{"compound": "the aqueous equilibrium [Ag(CH2N5)(H2O)] + CH2N5⁻ ⇌ [Ag(CH2N5)2]⁻ + H2O", "system": "ligand, in any protonation state: 5-aminotetrazolate", "method": "ωB97M-V/SMD//B3LYP-D4 with no outer waters", "remark": "this method missed its lab check; the method's mean absolute error on like measurements is 9.3 log units", "log10 of the stability constant at 25 °C": 6.5, "standard free energy of reaction (ΔG°_r, 25 °C) [kJ/mol]": -37.1}